Task: estimate the binary-encounter-Bethe (BEB) theory on G0W0 levels//ωB97X-D3(BJ) result for gaseous InMe2(acac) (name: (acetylacetonato)dimethylindium) (remark: not checked against measurements).
Answer: Maxwell-averaged electron ionisation rate coefficient ⟨σv⟩ at Te = 2 eV 7.1e-16 m³/s, Maxwell-averaged electron ionisation rate coefficient ⟨σv⟩ at Te = 3 eV 5.4e-15 m³/s, Maxwell-averaged electron ionisation rate coefficient ⟨σv⟩ at Te = 5 eV 3.4e-14 m³/s and Maxwell-averaged electron ionisation rate coefficient ⟨σv⟩ at Te = 10 eV 1.8e-13 m³/s

Q: What does optB88-vdW//rev-vdW-DF2 give for fluorine-assisted abstraction H₂O* + F* → HF* + OH* on Mo(321) precovered with 10.8 F per nm² (A = 1.11 nm²) (remark: the same calculation in rev-vdW-DF2 missed its lab check on clean surfaces' barriers)?
A: The Ea relative to separately adsorbed reactants is 0.31 eV and the reverse reaction barrier with respect to separately adsorbed products is 0.38 eV.

Q: What does G0W0@ωB97X-D3(BJ)//ωB97X-D3(BJ) give for gaseous BMe2(hfac) (name: (hexafluoroacetylacetonato)dimethylborane) (remark: not checked against measurements)?
A: The binding energy of occupied level 26, counted from the highest, with levels of like energy grouped is 25.4 eV, the binding energy of occupied level 27, counted from the highest, with levels of like energy grouped is 26.5 eV, the binding energy of occupied level 28, counted from the highest, with levels of like energy grouped is 33.6 eV, the binding energy of occupied level 29, counted from the highest, with levels of like energy grouped is 34.3 eV and the binding energy of occupied level 30, counted from the highest, with levels of like energy grouped is 38.8 eV.

Q: What does r²SCAN+rVV10 give for a neutral O atom on As's site in clean GaAs(111)A-(2×2) surface (surface supercell of 1.66 nm²) (remark: includes a rearrangement of the surface)?
A: The mean length of the O atom's bonds to the host (in the second atomic layer (a fourfold site)) is 1.97 Å, the mean length of the O atom's bonds to the host (in the second atomic layer (a threefold site)) is 1.94 Å and the mean O-host bond length, fourth atomic layer is 1.99 Å.

Task: estimate the HSE06 on r²SCAN geometries result for an O atom (bonded to 3 In and 1 Zn; 3.48 Å from the defect) at an O vacancy (charge 0; the missing O was bonded to 3 In; nearest metals In at 1.6 Å, In at 2.0 Å, In at 2.4 Å, Zn at 3.1 Å and In at 3.5 Å) in a-InZnO (In:Zn = 2:1) (remark: such values missed their lab check; a learned potential made the glass).
Answer: ¹⁷O NMR quadrupolar coupling parameter C_Q 3.01 MHz

Q: What does HSE06 give for Ir_{In} in bixbyite In₂O₃ (charge +2, spin 1, on the In site with 6 O at a mean 2.18 Å, about Ci symmetry)?
A: The total spin population on the In atoms is 0.04 electrons, the total spin population on the Ir atoms is 1.26 electrons and the total spin population on the O atoms is 0.70 electrons.

Task: estimate the r²SCAN with HSE06 band edges result for I on S's site in zinc-blende CdS in F-43m (in the growth that favours it most, with chemical potentials relative to the elements of -1.09 eV for I and -1.61 eV for S) (remark: not converged with the cell's size; not checked against measurements).
Answer: formation energy at the VBM for charge state +1 -1.41 eV and formation energy with the Fermi level at midgap -0.35 eV

Q: What does r²SCAN with a full core hole give for an O atom (neighbours In at 2.07 Å (which has 5 O), In at 2.10 Å (6 O), In at 2.10 Å (5 O)) in non-crystalline In–Ga–Zn oxide with [In]:[Ga]:[Zn] = 3:1:1 (melt-quench model no. 5, without defects, 1 eV smearing, energy calibration from the experimental ZnO peak position) (remark: such values missed their lab check; a learned potential made the glass)?
A: The photon energy at which the O K-edge absorption cross section first reaches 0.25 Mb is 531.15 eV, the E_centroid (O K-edge XAS, 528–548 eV) is 538.41 eV, the position of the 1st of 5 absorption peaks at the O K edge is 534.8 eV, the hν at the 2nd of 5 O K-edge absorption maxima is 537.5 eV, the O K-edge absorption peak energy (3rd of 5 peaks) is 539.1 eV and the energy position of peak 4 of 5 in the O K-edge X-ray absorption near-edge structure is 543.1 eV.

Q: What does r²SCAN+rVV10 give for EtSH adsorbed on bare tetragonal SrTiO3(001), SrO-ended (coverage 0.83 per nm², intact) (remark: the real surface's reconstruction is left out; at best metastable, as a reacted form is lower in r2SCAN+rVV10)?
A: The deformation energy of the surface is 0.02 eV, the adsorbate distortion energy is 0.02 eV, the adsorbate-surface interaction energy E_int at the adsorbed geometry is -0.71 eV and the change in nonlocal dispersion energy on adsorption is -0.26 eV.

Task: estimate the r²SCAN result for an O atom (bonded to 1 In and 3 Zn; 2.92 Å from the defect) at interstitial H (charge -1; as H on metal; nearest metals Zn at 1.7 Å, Zn at 1.8 Å, Zn at 2.8 Å, Zn at 3.1 Å and In at 3.5 Å) in a-InZnO (In:Zn = 1:1) (remark: such values missed their lab check; a learned potential made the glass; usually not the lowest form at this charge; the sign means little, as η is near 1).
Answer: ¹⁷O NMR quadrupolar coupling parameter C_Q -2.65 MHz and quadrupole asymmetry parameter η 0.90

Task: estimate the harmonic transition-state theory on r²SCAN+rVV10//rev-vdW-DF2 result for the reaction Ru(acac)3* → Ru(CH₃C(O)CHC(CH₂)O)(acac)2* + H* on Ru(0001) predosed with 5.7 CO per nm² (1.59 nm² cell, acac: acetylacetonate) (remark: the same calculation in rev-vdW-DF2 missed its lab check on clean surfaces' barriers; any barrier to entering the layer is left out; may be too fast, as any rise to the separated fragments isn't counted).
Answer: log10 of the probability of reaction per impinging gas molecule at 300 °C, provided the layer does not block it 0.0

Task: estimate the HSE06 result for Cu_{Mg} in MgO (charge +1, spin 1, about Oh symmetry, nucleus: Mg with 6 O at 2.07 to 2.21 Å, 4.24 Å from the atom with the most spin, mean of 6 alike) (remark: the isotropic part lacks core polarization).
Answer: ²⁵Mg isotropic hyperfine coupling constant -0.36 MHz and b(²⁵Mg) = (A∥ − a)/2 -0.19 MHz

Q: What does r²SCAN give for a C vacancy near the interface of SiO₂ on the polar faces of 4H-SiC (model 3) (in 4H-SiC, 1.2 Å from Si-face SiO₂/4H-SiC(0001) interface 1, site coordinated by 4 Si) (remark: one site in one model; the defect moves or rebonds away from this site; the same calculation in HSE06 missed its lab check)?
A: The thermodynamic transition level ε(+2/0) relative to the 4H-SiC valence band maximum is 0.96 eV.

Task: estimate the PBE0-D3(BJ)/SMD//B3LYP-D4 result for Si-Si scission by HF(aq) (Si model cluster: SiH(SiH₃)₂-SiH₃) (A-type (associative) path, +1 explicit H2O, 1 M etchant) (remark: this method missed its lab check).
Answer: Gibbs free energy barrier at 25 °C (largest rise from the reactants or any preceding minimum) 163.9 kJ mol⁻¹ and decadic logarithm of the Eyring–Polanyi rate per bond in s⁻¹ at 25 °C with etchant at 1 mol dm⁻³ -15.9

Q: What does r²SCAN+rVV10 give for free-standing GeO₂ in the rutile structure (P42/mnm, (110) slab, thickness = 4 cation layers) (p(2×1), both faces with 1 O replaced by 2 F apiece, per 36 Å² cell) (remark: not checked against measurements)?
A: The mean cation–O bond length for 3-coordinate O at the surface is 1.90 Å and the mean net Bader charge of surface O coordinated to 3 metal atoms is -1.27 e.

Q: What does r²SCAN give for an O vacancy near the interface of SiO2 on the polar faces of Al0.25Ga0.75N (4.7 Å into the amorphous SiO2 from interface 2, the N face, (000-1), of Al0.25Ga0.75N against SiO2, at a site bonded to 2 Si) (remark: one site in one model; a metastable level in HSE06; its rebonding leaves an atom further out short of a bond; the same calculation in HSE06 missed its lab check)?
A: The Et − Ev (+2/+1), Al₀.₂₅Ga₀.₇₅N is 1.61 eV and the Et − Ev (+1/0), Al₀.₂₅Ga₀.₇₅N is 0.20 eV.